DFT results

Task: estimate the SevenNet-0 (machine-learned potential) result for ordered Mn2Ga0.5Al0.5B2 (space group #12).
Answer: shear modulus (VRH average) 63.31 GPa and Hill-averaged Young's modulus 172.5 GPa

Q: What does PET-OMat-S (machine-learned potential) give for ordered RuGe0.5Si0.5 (space group #31)?
A: The shear modulus (VRH average) is 91.13 GPa and the Hill-averaged Young's modulus is 236.6 GPa.

Q: What does EAM (force field) give for CuTi (space group #166) (remark: doubtful: it relaxed to a cell whose proportions differ from the given one's by over 8%)?
A: The shear modulus (VRH average) is 29.02 GPa, the Hill-averaged Young's modulus is 78.64 GPa and the ΔE relative to P-6m2 is 7.71 meV per atom.
As measured, CuTi (amorphous) has a Young's modulus of 96.7 GPa (293 K).

Q: What does PET-OMat-S (machine-learned potential) give for Al3NiCoCu (space group #156)?
A: The shear modulus (VRH average) is 61.93 GPa, the Hill-averaged Young's modulus is 163.1 GPa, the stiffness matrix element C11 is 271.5 GPa, the stiffness matrix element C12 is 102.8 GPa, the stiffness matrix element C13 is 75.64 GPa and the stiffness matrix element C33 is 286.7 GPa.